When a W atom (bonded to 5 Cl, and to 4 Co of the surface) of intact adsorbed WCl5 on adsorbate-free Co (0001) facet (coverage 1.19 per nm²) is calculated with r2SCAN on r2SCAN+rVV10 geometries (remark: may include a change of magnetic state), the final-state partial charge on W from Bader analysis, including the charge of the core hole is 1.11 e, the local spin magnetic moment on W in the core-hole state is 1.18 Bohr magnetons and the screening electrons gained by the adsorbate with the core hole (Bader count, which overstates charge transfer) is 1.29.

When W diffusing by the vacancy mechanism in tantalum diboride (TaB₂) (P6/mmm) (on Ta's site, paired with a vacancy of Ta) is calculated with r2SCAN, the net Bader charge of the W atom in the transition state is 0.81 e, the magnetic moment of W at the transition state is 0 Bohr magnetons, the V_rel (saddle point) is 3.3 Å³, the nearest tungsten-boron distance at the transition state is 2.23 Å and the nearest tungsten-tantalum distance at the transition state is 2.59 Å.

We ran r2SCAN on the vacancy-Mo pair (v_{S}–Mo_{W}) in 2H-tungsten disulfide (P6₃/mmc) (2H polytype, at the measured lattice, charge 0) and found that its average net Bader charge of 2 tungsten atoms at a distance of 2.5 Å from the defect centre is 1.16 e, its average net Bader charge of 2 sulfur atoms at a distance of 2.5 Å from the defect centre is -0.68 e, its Bader charge of one S atom 2.6 Å from the defect center is -0.67 e, its average net Bader charge of 2 sulfur atoms at a distance of 3.3 Å from the defect centre is -0.70 e, its average net Bader charge of 2 tungsten atoms at a distance of 3.4 Å from the defect centre is 1.35 e and its average net Bader charge of 2 sulfur atoms at a distance of 3.4 Å from the defect centre is -0.64 e.

We ran r2SCAN on r2SCAN+rVV10 geometries on a W atom (in F5W; bonded to 5 F, and to O of the surface) of the adsorbed product of the step O-H* + WF6 → O-WF5* + HF on hydroxylated wurtzite ZnO(101̄0) with 3.0 on-top OH, 3.0 μ-OH and 3.0 H₂O per square nanometre (coverage 0.75 per nm²) (remark: the product may have lower forms; less sure, as electrons probably drifted into a level that the hole pulls down) and found that its final-state partial charge on W from Bader analysis, including the charge of the core hole is 3.16 e and its screening electrons gained by the adsorbate with the core hole (Bader count, which overstates charge transfer) is 0.49.